| Formula | Space group | Functional | Result |
|---|---|---|---|
| In2TeSe2 | C2/m | r2SCAN+rVV10 | in-plane electron effective mass 0.19 m_0; electron density-of-states effective mass 0.26 m_0; CB effective density of states at 300 K 3.3e+18 cm⁻³; E_CB2 − E_CB1 0.43 eV; hole effective mass m_h* 0.44 m_0; effective hole mass in the layer plane 0.30 m_0 |
| ZnAu2F8 | C2/m | r2SCAN+rVV10 | in-plane electron effective mass 0.85 m_0; electron density-of-states effective mass 2.6 m_0; CB effective density of states at 300 K 1.1e+20 cm⁻³; E_CB2 − E_CB1 0.07 eV; hole effective mass m_h* 3.4 m_0; effective hole mass in the layer plane 13 m_0 |
| Sb2OTe2 | C2/m | r2SCAN+rVV10 | in-plane electron effective mass 0.91 m_0; electron density-of-states effective mass 1.2 m_0; CB effective density of states at 300 K 3.2e+19 cm⁻³; E_CB2 − E_CB1 0.69 eV; hole effective mass m_h* 0.51 m_0; effective hole mass in the layer plane 0.39 m_0 |
| TlPaOBr4 | C2/m | r2SCAN+rVV10 | in-plane electron effective mass 14 m_0; electron density-of-states effective mass 14 m_0; CB effective density of states at 300 K 1.4e+21 cm⁻³; E_CB2 − E_CB1 0.18 eV; hole effective mass m_h* 2.1 m_0; effective hole mass in the layer plane 1.9 m_0 |
| HgMn5Cl12 | C2/m | r2SCAN+U+rVV10 | in-plane electron effective mass 1.9 m_0; electron density-of-states effective mass 1.6 m_0; CB effective density of states at 300 K 5.3e+19 cm⁻³; energy separation to the next conduction band of the same spin 1.42 eV; separation between the spin-up and spin-down conduction band minima 0.08 eV; hole effective mass m_h* 3.3 m_0 |
| C18H10FeN6Ni | Pnnm | r2SCAN+rVV10 | in-plane electron effective mass 3.6 m_0; electron density-of-states effective mass 2.9 m_0; CB effective density of states at 300 K 1.2e+20 cm⁻³; E_CB2 − E_CB1 0.01 eV; hole effective mass m_h* 3.5 m_0; effective hole mass in the layer plane 2.3 m_0 |
| SnWO4 | P2/c | r²SCAN | in-plane electron effective mass 1.9 m_0; electron density-of-states effective mass 4.8 m_0; CB effective density of states at 300 K 2.6e+20 cm⁻³; E_CB2 − E_CB1 0.06 eV; hole effective mass m_h* 0.80 m_0; effective hole mass in the layer plane 0.89 m_0 |
| LiUBr4 | C2/m | r2SCAN+rVV10 | in-plane electron effective mass 1.4 m_0; electron density-of-states effective mass 1.8 m_0; CB effective density of states at 300 K 6.3e+19 cm⁻³; energy separation to the next conduction band of the same spin 0.45 eV; effective hole mass for density of states calculations 22 m_0; valence-band effective DOS at 300 K 2.5e+21 cm⁻³ |
| GdScBr6 | C2 | r2SCAN+rVV10 | in-plane electron effective mass 47 m_0; electron density-of-states effective mass 20 m_0; CB effective density of states at 300 K 2.3e+21 cm⁻³; energy separation to the next conduction band of the same spin 0.00 eV; separation between the spin-up and spin-down conduction band minima 0.05 eV; hole effective mass m_h* 1.6 m_0 |
| C3H3CuN2 | P21/c | r2SCAN+rVV10 | in-plane electron effective mass 0.85 m_0; electron density-of-states effective mass 1.9 m_0; CB effective density of states at 300 K 6.8e+19 cm⁻³; E_CB2 − E_CB1 0.70 eV; hole effective mass m_h* 4.3 m_0; effective hole mass in the layer plane 3.0 m_0 |
| CsP15 | P-1 | r2SCAN+rVV10 | in-plane electron effective mass 0.97 m_0; electron density-of-states effective mass 1.2 m_0; CB effective density of states at 300 K 3.4e+19 cm⁻³; E_CB2 − E_CB1 0.12 eV; hole effective mass m_h* 3.4 m_0; effective hole mass in the layer plane 2.7 m_0 |
| CoSnBr6 | C2/c | r2SCAN+U+rVV10 | in-plane electron effective mass 2.0 m_0; electron density-of-states effective mass 4.7 m_0; CB effective density of states at 300 K 2.6e+20 cm⁻³; energy separation to the next conduction band of the same spin 0.09 eV; hole effective mass m_h* 4.2 m_0; effective hole mass in the layer plane 2.9 m_0 |
| In5Cl4F3 | C2/m | r2SCAN+rVV10 | in-plane electron effective mass 0.53 m_0; electron density-of-states effective mass 0.88 m_0; CB effective density of states at 300 K 2.1e+19 cm⁻³; E_CB2 − E_CB1 0.37 eV; hole effective mass m_h* 0.96 m_0; effective hole mass in the layer plane 1.2 m_0 |
| Cd2At3Br | Pmm2 | r2SCAN+rVV10 | in-plane electron effective mass 0.18 m_0; electron density-of-states effective mass 0.19 m_0; CB effective density of states at 300 K 2e+18 cm⁻³; E_CB2 − E_CB1 1.59 eV; hole effective mass m_h* 1.0 m_0; effective hole mass in the layer plane 0.71 m_0 |
| PdSeICl | P-1 | r2SCAN+rVV10 | in-plane electron effective mass 0.70 m_0; electron density-of-states effective mass 1.2 m_0; CB effective density of states at 300 K 3.3e+19 cm⁻³; E_CB2 − E_CB1 0.08 eV; hole effective mass m_h* 0.99 m_0; effective hole mass in the layer plane 0.99 m_0 |
| VOF3 | Cm | r2SCAN+rVV10 | in-plane electron effective mass 31 m_0; electron density-of-states effective mass 18 m_0; CB effective density of states at 300 K 1.9e+21 cm⁻³; E_CB2 − E_CB1 0.05 eV; hole effective mass m_h* 6.1 m_0; effective hole mass in the layer plane 5.8 m_0 |
| CsTi(C2O4)2·5H2O | P21/m | r2SCAN+U+rVV10 | in-plane electron effective mass 3.1 m_0; electron density-of-states effective mass 4.4 m_0; CB effective density of states at 300 K 2.3e+20 cm⁻³; energy separation to the next conduction band of the same spin 0.06 eV; separation between the spin-up and spin-down conduction band minima 0.14 eV; effective hole mass in the layer plane 49 m_0 |
| GeO2N | Pm | r2SCAN+rVV10 | in-plane electron effective mass 0.49 m_0; electron density-of-states effective mass 1.6 m_0; CB effective density of states at 300 K 5.2e+19 cm⁻³; E_CB2 − E_CB1 1.39 eV; hole effective mass m_h* 2.9 m_0; effective hole mass in the layer plane 1.9 m_0 |
| C14H13AgF6N5P | P-1 | r2SCAN+rVV10 | in-plane electron effective mass 2.9 m_0; electron density-of-states effective mass 4.9 m_0; CB effective density of states at 300 K 2.7e+20 cm⁻³; E_CB2 − E_CB1 0.02 eV; hole effective mass m_h* 23 m_0; effective hole mass in the layer plane 16 m_0 |
| C16H12N2O5Pb | C2/c | r2SCAN+rVV10 | in-plane electron effective mass 1.9 m_0; electron density-of-states effective mass 6.8 m_0; CB effective density of states at 300 K 4.5e+20 cm⁻³; E_CB2 − E_CB1 0.00 eV; hole effective mass m_h* 2.4 m_0; effective hole mass in the layer plane 1.6 m_0 |
| SiAs | Cmc21 | r2SCAN+rVV10 | in-plane electron effective mass 0.35 m_0; electron density-of-states effective mass 0.91 m_0; CB effective density of states at 300 K 2.2e+19 cm⁻³; E_CB2 − E_CB1 0.00 eV; hole effective mass m_h* 1.4 m_0; effective hole mass in the layer plane 1.7 m_0 |
| BiSbI6 | C2 | r2SCAN+rVV10 | in-plane electron effective mass 0.70 m_0; electron density-of-states effective mass 1.6 m_0; CB effective density of states at 300 K 5.1e+19 cm⁻³; E_CB2 − E_CB1 0.09 eV; hole effective mass m_h* 1.6 m_0; effective hole mass in the layer plane 1.7 m_0 |
| C6H18FeHgN4Sb2Se5 | P-1 | r2SCAN+rVV10 | in-plane electron effective mass 35 m_0; electron density-of-states effective mass 13 m_0; CB effective density of states at 300 K 1.1e+21 cm⁻³; energy separation to the next conduction band of the same spin 0.16 eV; effective hole mass for density of states calculations 18 m_0; valence-band effective DOS at 300 K 1.9e+21 cm⁻³ |
| NiUCl6 | C2/m | r2SCAN+U+rVV10 | in-plane electron effective mass 11 m_0; electron density-of-states effective mass 8.2 m_0; CB effective density of states at 300 K 5.9e+20 cm⁻³; energy separation to the next conduction band of the same spin 0.00 eV; separation between the spin-up and spin-down conduction band minima 0.91 eV; hole effective mass m_h* 17 m_0 |